DFT results

* L12 FePd₃: r2SCAN shear modulus 73 GPa, Young's modulus 195 GPa
* Zr8Co2N (space group C2/m), temperature: 300: Boltzmann equation in r²SCAN mean width of the phonons, as a share of their frequency, at 300 K by the Boltzmann equation in r2SCAN 0.77 %, share of the lattice thermal conductivity that is tunnelling between modes at 300 K by the Boltzmann equation in r2SCAN 2.62 %
* Sc₂Ti₃Si₄ (space group P2₁/c), (113̄) facet: r2SCAN work function 3.80 eV
* AgGaGeS₄ (space group I4̄), non-spin-polarized: r2SCAN formation energy -0.54 eV per atom
* LaMo₂Si₂C (space group P4/mmm): r2SCAN phonon-limited resistivity at 300 K along the best direction in r2SCAN 48.98 μΩ cm, ratio of the highest to the lowest resistivity by direction in r2SCAN 1.10, phonon-limited resistivity at 77 K by Ziman's formula in r2SCAN 6.62 μΩ cm, rise of the phonon-limited resistivity with temperature at 300 K in r2SCAN 0.397 % per K, Drude lifetime of the electrons at 300 K in r2SCAN 6.9 fs, plasma energy in r2SCAN 3.75 eV
* W₂As₃ (space group C2/m): r2SCAN shear modulus 85 GPa, Young's modulus 214 GPa
* Ni₂AlO₄ (space group Fd3̄m): r2SCAN (remark: the magnetic order is undecided) magnetic moment 0.43 μB per atom
* GdCoGa₂ (space group Cmmm): r2SCAN formation energy -0.51 eV per atom
* Fe13Ge2 (space group C2/m), (201) surface: r2SCAN surface energy 2.29 J/m²
* La₃RuIn (space group Pm3̄m): r2SCAN shear modulus 19 GPa, Young's modulus 52 GPa
* Ca₅(BO₃)₃Br (space group C222₁): PBE0 computed least direct gap 6.78 eV, density 3.23 g/cm³, energy above competing phases 38 meV/atom
* TbCu(SO4)(OH)3 (space group Pnma): r²SCAN+U (remark: 4f levels left out) computed least direct gap 2.98 eV
* Hg₂GeSe₄ (space group I4̄), (101) facet: r²SCAN+rVV10 (remark: may be polar) surface energy 0.50 J/m²
* schiavinatoite (NbBO₄): r2SCAN formation energy -2.80 eV per atom
* BeFeTe₂ (space group P4̄m2): r²SCAN+rVV10 bulk modulus 53 GPa
* BaTe₃ (space group P4̄2₁m): diffusion Monte Carlo on cohesion (with LDA's fixed nodes, against r²SCAN) correction by diffusion Monte Carlo to the cohesive energy 0.09 eV per atom